Task: estimate the HISS result for an O vacancy in the interfacial region of orthorhombic Hf₀.₅Zr₀.₅O₂(100) on amorphous Al₂O₃ (at a depth of 5.1 Å in amorphous Al₂O₃ from interface 1, 3-fold coordinated by Al) (remark: one site in one model; a nearby site is lower; a lower state of another sort isn't counted; a lower structure may be missing; the same calculation in HSE06 missed its lab check).
Answer: position of the +2/0 level above the valence-band top of orthorhombic Hf₀.₅Zr₀.₅O₂ 5.23 eV